According to DFT-PBEsol, ordered Ta<sub>2.5</sub>Nb<sub>0.5</sub>Si<sub>2</sub> [P4/m] has a longitudinal speed of sound in a polycrystal of 5.669 km/s, a transverse speed of sound in a polycrystal of 3.192 km/s and an elastic Debye temperature of 424.1 K.

At the MACE-MPA-0 (machine-learned potential) level, Al5 As1 In1 N5 [Cm] shows a longitudinal speed of sound in a polycrystal of 7.711 km/s, a transverse speed of sound in a polycrystal of 4.133 km/s and an elastic Debye temperature of 584.5 K.

At the DFT-PBEsol level, double perovskite Ba2ScTaO6 [Fm-3m] shows a longitudinal speed of sound in a polycrystal of 6.444 km/s, a transverse speed of sound in a polycrystal of 3.751 km/s and an elastic Debye temperature of 516.5 K.

According to DFT-PBEsol, Al1 Co1 Rh1 Ru1 [P3m1] has a longitudinal speed of sound in a polycrystal of 6.399 km/s, a transverse speed of sound in a polycrystal of 3.514 km/s and an elastic Debye temperature of 497.0 K.

According to DFT-PBEsol, Ag6 Hf3 Ti1 Zr2 [Cmm2] has a longitudinal speed of sound in a polycrystal of 4.407 km/s, a transverse speed of sound in a polycrystal of 2.325 km/s and an elastic Debye temperature of 292.0 K.

At the DFT (LDA) level, Ge1 Se2 Sn2 Te2 [C2/m] shows a longitudinal speed of sound in a polycrystal of 3.401 km/s, a transverse speed of sound in a polycrystal of 1.590 km/s and an elastic Debye temperature of 177.8 K.

At the DFT-PBEsol level, Hf2ZrRu3Co3Al3 [Imm2] shows a longitudinal speed of sound in a polycrystal of 5.868 km/s, a transverse speed of sound in a polycrystal of 3.249 km/s and an elastic Debye temperature of 445.4 K.

At the GAM level, ordered BeSiAs<sub>0.5</sub>P<sub>1.5</sub> [C2] shows a longitudinal speed of sound in a polycrystal of 7.955 km/s, a transverse speed of sound in a polycrystal of 4.964 km/s and an elastic Debye temperature of 629.8 K.

At the PET-OMat-S+D3(BJ) (machine-learned potential) level, Al2 As2 B1 In2 P3 [Cm] shows a longitudinal speed of sound in a polycrystal of 5.609 km/s, a transverse speed of sound in a polycrystal of 3.101 km/s and an elastic Debye temperature of 373.1 K.

According to PET-OMAD-S (machine-learned potential), Al1 Ga1 In4 P4 Sb2 [Cm] has a longitudinal speed of sound in a polycrystal of 4.477 km/s, a transverse speed of sound in a polycrystal of 2.428 km/s and an elastic Debye temperature of 271.4 K.

At the DFT-PBEsol level, Cu3 S5 Sc3 Se1 [P31m] shows a longitudinal speed of sound in a polycrystal of 5.764 km/s, a transverse speed of sound in a polycrystal of 2.960 km/s and an elastic Debye temperature of 376.6 K.

At the DFT-PBEsol level, Cu1 Ni4 Ti1 [R3m] shows a longitudinal speed of sound in a polycrystal of 6.318 km/s, a transverse speed of sound in a polycrystal of 3.390 km/s and an elastic Debye temperature of 499.4 K.